Simulation summary

[r²SCAN+rVV10//rev-vdW-DF2] solid In2(C7H17N2O)2(Me)4 (C7H17N2O has SMILES CN(C)CC([O-])CN(C)C), molecular crystal, space group P-1, 1 formula unit per primitive cell, an ordered model of a disordered crystal (remark: the same calculation in rev-vdW-DF2 missed its lab check on differences between like compounds; melting and decomposition are ignored; a very soft mode may overstate the entropy and pressure): log10 of the vapor pressure in Pa at 25 °C = -8.5, log10 of the vapor pressure in Pa at 150 °C = -0.9, log10 of the vapor pressure in Pa at 200 °C = 1.0, log10 of the vapor pressure in Pa at 250 °C = 2.5, sublimation temperature T_sub at a vapour pressure of 1 mmHg = 510 K
[rev-vdW-DF2] solid Tl(Me)3, molecular crystal, space group P-1 (remark: this method missed its lab check on differences between like compounds; melting and decomposition are ignored; this method overstates metal-organics' vapor pressures, on average over tenfold; this functional's sublimation energies depend on the pseudopotentials): log10 of the vapor pressure in Pa at -75 °C = -0.9, log10 of the vapor pressure in Pa at -25 °C = 2.3, log10 of the vapor pressure in Pa at 25 °C = 4.3, sublimation temperature T_sub at a vapour pressure of 1 mmHg = 245 K
[r²SCAN+rVV10//rev-vdW-DF2] solid MoOF4, chain structure, space group P21/c, 8 formula units per primitive cell (remark: the same calculation in rev-vdW-DF2 missed its lab check on differences between like compounds; melting and decomposition are ignored): log10 of the vapor pressure in Pa at -75 °C = -6.3, log10 of the vapor pressure in Pa at -25 °C = -2.1, log10 of the vapor pressure in Pa at 25 °C = 0.7, sublimation temperature T_sub at a vapour pressure of 1 mmHg = 334 K
[r²SCAN+rVV10//rev-vdW-DF2] bulk solid W(C6H6)(CO)3, molecular solid, space group: P21/m, formula units per primitive cell: 2 (remark: the same calculation in rev-vdW-DF2 missed its lab check on differences between like compounds; melting and decomposition are ignored; a very soft mode may overstate the entropy and pressure): log10 of the vapor pressure in Pa at 25 °C = -5.0, log10 of the vapor pressure in Pa at 100 °C = -0.9, log10 of the vapor pressure in Pa at 150 °C = 1.0, log10 of the vapor pressure in Pa at 200 °C = 2.5, sublimation temperature T_sub at a vapour pressure of 1 mmHg = 461 K